Calculated properties

1. Al2 Ti1 V1 (space group P4/mmm, #123): SevenNet-l3i5 (machine-learned potential) heat of formation -0.33 eV per atom
2. Cu1 Ni2 P3 V18 (space group P3, #143): vdW-DF2 (remark: doubtful: it includes the strain energy of another functional's geometry) heat of formation -0.18 eV per atom
3. Ni1 Rh1 Si4 (space group R-3m, #166): PBEsol heat of formation -0.52 eV per atom
4. V4WIr5 (space group P4/mmm): PET-MAD-S 1.6 (machine-learned potential) heat of formation -0.49 eV per atom
5. I1 N1 Zn2 (space group Pnma, #62): HSE06 heat of formation -0.34 eV per atom
6. In2 Te1 (space group Cmcm, #63): PBEsol heat of formation -0.16 eV per atom [measured: In2 Te1 (phase not stated): formation enthalpy = -19 kcal/mol (298 K)]
7. Au1 Cu4 Mg1 Zn3 (space group Fmm2, #42): WC (remark: doubtful: it includes the strain energy of another functional's geometry) heat of formation -0.14 eV per atom
8. Ge3 La2 Zn6 (space group P-62m, #189): PBEsol heat of formation -0.48 eV per atom
9. AgAuCu2F12 (space group C2): vdW-DF2 (remark: doubtful: it includes the strain energy of another functional's geometry) heat of formation -1.35 eV per atom
10. AgGaOS (space group P21/c): vdW-DF2 (remark: doubtful: it includes the strain energy of another functional's geometry) heat of formation -0.90 eV per atom
11. B3 C1 V2 W2 (space group Cm, #8): rMS-RPBEl (remark: doubtful: it includes the strain energy of another functional's geometry) heat of formation -0.41 eV per atom
12. ScCuGa (space group Pnma): PBEsol heat of formation -0.55 eV per atom